DFT results

GGA-PBE run on hexagonal CrNbGe (P-62m), +4.5% uniaxial strain parallel to [0001] (remark: doubtful) finished: DOS within ~0.2 eV of E_F = 0.630 states/eV per atom
r²SCAN run on orthorhombic Nb2SrLiO6 (Cmmm) finished: DOS within ~0.2 eV of E_F = 0.183 states/eV per atom
GGA-PBE run on Li3Ga (Fm-3m), on the lattice of Li3Ag finished: DOS within ~0.2 eV of E_F = 0.409 states/eV per atom, average v_F = 8.032 10⁵ m/s
MS2 run on Pt2GeSi (P21/m) finished: DOS within ~0.2 eV of E_F = 0.243 states/eV per atom
GGA-PBE run on Zr2CoNiIn (Cmmm), +1.5% biaxial strain in the (001) plane finished: DOS within ~0.2 eV of E_F = 0.633 states/eV per atom
GGA-PBE run on tetragonal Al3CuPd3Pt (P4mm) finished: DOS within ~0.2 eV of E_F = 0.346 states/eV per atom
WC run on orthorhombic InCuOS (Pmm2) finished: DOS within ~0.2 eV of E_F = 0.203 states/eV per atom, average v_F = 2.234 10⁵ m/s
r²SCAN run on orthorhombic FeB4, under 7.5 GPa pressure finished: DOS within ~0.2 eV of E_F = 0.299 states/eV per atom
vdW-DF-C09 run on monoclinic NiPdTe4 (P2/m) finished: DOS within ~0.2 eV of E_F = 0.493 states/eV per atom, G_H = 30.43 GPa, Young's modulus (Voigt–Reuss–Hill average) = 79.67 GPa
GGA-PBE run on trigonal Nb2C (P-3m1) finished: DOS within ~0.2 eV of E_F = 0.459 states/eV per atom
r²SCAN run on hexagonal ordered Si0.5Ge0.5 (P6_3/mmc) (remark: doubtful) finished: DOS within ~0.2 eV of E_F = 0.320 states/eV per atom, average v_F = 12.10 10⁵ m/s
revPBE run on orthorhombic VTaN2 (Pmm2), -1% uniaxial strain parallel to [100] (remark: doubtful) finished: DOS within ~0.2 eV of E_F = 0.099 states/eV per atom
optB86b-vdW run on rhombohedral Nb2TiZrN4 (R3m) finished: DOS within ~0.2 eV of E_F = 0.406 states/eV per atom
GGA-PBE run on rock-salt SnP (Fm-3m) finished: DOS within ~0.2 eV of E_F = 0.340 states/eV per atom, average v_F = 13.21 10⁵ m/s
rVV10 run on PtNi4 (R-3m), +2% biaxial strain in the (0001) plane finished: DOS within ~0.2 eV of E_F = 1.638 states/eV per atom, spin polarisation near the Fermi level = -76.79 %, maximum local spin moment = 0.751 Bohr magnetons
GFN1-xTB (tight binding) run on hexagonal SiC (P-6m2) finished: DOS within ~0.2 eV of E_F = 0.404 states/eV per atom, average v_F = 5.701 10⁵ m/s, ΔE relative to P63mc (form 1) = 1351 meV/atom
GGA-PBEsol run on YNi2Si2 (I4/mmm), at 2 GPa finished: DOS within ~0.2 eV of E_F = 0.601 states/eV per atom
GGA-PBEsol run on trigonal WHf4 (P-3m1), under 0.5 GPa pressure finished: DOS within ~0.2 eV of E_F = 0.941 states/eV per atom
GGA-PBE run on tetragonal Ni2Fe (I4/mmm) finished: DOS within ~0.2 eV of E_F = 0.800 states/eV per atom, average v_F = 3.678 10⁵ m/s, spin polarisation near the Fermi level = -51.46 %, maximum local spin moment = 2.586 Bohr magnetons
LDA (VWN) run on tetragonal FeLiP (P4/nmm), -1.5% uniaxial strain parallel to [001] finished: DOS within ~0.2 eV of E_F = 0.504 states/eV per atom
LAK run on tetragonal In2Ti3Zr3C2 (P-4m2) finished: DOS within ~0.2 eV of E_F = 0.577 states/eV per atom
PBE+D3(BJ) run on SnSSe (P-6m2), on the lattice of TiSSe finished: DOS within ~0.2 eV of E_F = 0.430 states/eV per atom
GGA-PBEsol run on L10 GaTi finished: DOS within ~0.2 eV of E_F = 0.708 states/eV per atom, average v_F = 4.216 10⁵ m/s
GGA-PBE run on monoclinic MoHfS4 (Pm), under biaxial strain of +2% in the (001) plane, other dimensions fixed finished: DOS within ~0.2 eV of E_F = 0.567 states/eV per atom